Simulation summary

Within r2SCAN, Y2IrGa6 (C2/m) is found to have an Y-4d N(E_F) per eV per Y atom of 0.55, an Ir-5d N(E_F) per eV per Ir atom of 0.70, a Ga-4s N(E_F) per eV per Ga atom of 0.035 and a Ga-4p N(E_F) per eV per Ga atom of 0.25.
Within r2SCAN, CsRe(H3PO4)(HPO4)2 (P-1) is found to have a main component V_zz of the EFG tensor at Cs of -3.35 ×10²¹ V/m², a Cs quadrupolar asymmetry parameter η_Q of 0.13, a modulus of the cesium nuclear quadrupole coupling e²Qq/h of 0.278 MHz, a highest nuclear quadrupole resonance frequency of cesium of 0.059 MHz, a main component V_zz of the EFG tensor at Re of 26.4 ×10²¹ V/m² and a Re quadrupolar asymmetry parameter η_Q of 0.15.
KIrIn3 (Pm-3m) was studied in r2SCAN, where its volume-normalised absorption cross-section of a small spherical particle in water over 400–700 nm equals 11 μm²/μm³ and its volume-normalised absorption cross-section of a small spherical particle in water over 700–1350 nm equals 2.0 μm²/μm³.
CaY2PdO6 (P21/c) was studied in HSE06, where its calculated band-gap energy equals 3.53 eV.